Simulation summary

The Ga_Si–Cl_C center in 4H-SiC (4H polytype, charge +1, spin 1/2, on the hexagonal site of C and the hexagonal site of Si, about Cs symmetry, nucleus: Cl with 3 Si at 2.22 to 2.47 Å and 1 Ga at 2.36 Å, part of the defect, 2.47 Å from the atom with the most spin) was studied in r2SCAN on HSE06 geometries (remark: the sign means little, as η is near 1), where its ³⁵Cl nuclear quadrupole coupling constant e²qQ/h equals 13.0 MHz.
Within r2SCAN on HSE06 geometries, C on Al's site next to Cl on O's site in alpha-Al2O3 (R-3c) (charge +1, spin 1/2, about C1 symmetry, nucleus: Cl with 3 Al at 2.13 to 2.27 Å and 1 C at 2.39 Å, part of the defect, 2.39 Å from the atom with the most spin) (remark: the sign means little, as η is near 1) is found to have a ³⁵Cl nuclear quadrupole coupling constant e²qQ/h of 10.7 MHz.
The Cl_O–C_O center in monoclinic ZrO2 (#14) (charge 0, spin 1/2, on the O site with 4 Zr at a mean 2.21 Å and the O site with 3 Zr at a mean 2.09 Å, about C1 symmetry, nucleus: Cl with 3 Zr at 2.43 to 2.58 Å, 1 C at 2.49 Å and 3 O at 2.67 to 2.78 Å, part of the defect, 2.49 Å from the atom with the most spin) was studied in hybrid DFT (HSE06) (remark: this charge is never the stable one), where its ³⁵Cl nuclear quadrupole coupling constant e²qQ/h equals 13.0 MHz, its quadrupolar asymmetry parameter ηQ equals 0.71, its spin density integrated over the atom's Voronoi cell equals 0.093 electrons, its s-orbital spin population in the atom's PAW sphere equals 0.008 electrons, its Np↑ − Np↓ in the atom's PAW sphere equals 0.058 electrons and its d-projected spin magnetization within the atom's PAW sphere equals 0.009 electrons.